| compound | system | functional | remark | E_TS(covered) − E_TS(clean), both relative to the gas phase [eV] |
|---|---|---|---|---|
| the reaction Si2H6* → 2 SiH3* on Ni/Si-terminated NiSi(111) precovered with 1.3 iPr-amd per nm² | 1.54 nm² cell, iPr-amd: N,N'-diisopropylacetamidinate | r2SCAN+rVV10//rev-vdW-DF2 | the same calculation in rev-vdW-DF2 missed its lab check on clean surfaces' barriers; it binds differently on the clean surface; the clean surface's cell may differ in width | 0.03 |